Task: estimate the r2SCAN+D4 result for Ta2NbO6 (#71).
Answer: net magnetization 0.0 μB/atom

Task: estimate the r2SCAN+rVV10 result for TlOCl (#59).
Answer: net magnetization 0.0 μB/atom

Q: What does r2SCAN+U give for CoCrF6 (#14)?
A: The net magnetization is 0.0 μB/atom.

Task: estimate the HSEsol result for NaAg3Te2 (#164).
Answer: net magnetization 0.0 μB/atom